Formula & Space group & Theory & Result \\
\hline
Ta$_{3}$AgAu$_{2}$ & C2/m & HSE06 & density of states within about 0.4 eV of the Fermi level 0.570 states/eV per atom; shear modulus (Hill average) 75.36 GPa; Young's modulus (Hill average) 200.4 GPa; highest zone-centre vibration of the computed cell 169.1 cm⁻¹; energy of mixing from TaAu and TaAg in the P4/mmm structure -13.73 meV/atom; Poisson's ratio (Hill average) 0.330 \\
Sc$_{9}$Hf$_{2}$Zr & Immm & vdW-DF-C09 & density of states within about 0.4 eV of the Fermi level 1.570 states/eV per atom \\
W$_{3}$SnS$_{6}$Se$_{2}$ & P3m1 & r2SCAN+D3(BJ) & density of states within about 0.4 eV of the Fermi level 0.058 states/eV per atom \\
MnCo$_{3}$Ga$_{2}$ & P2/m & mBEEF & density of states within about 0.4 eV of the Fermi level 0.593 states/eV per atom; spin polarisation near the Fermi level 7.73 %; largest spin moment on one atom 3.433 μB \\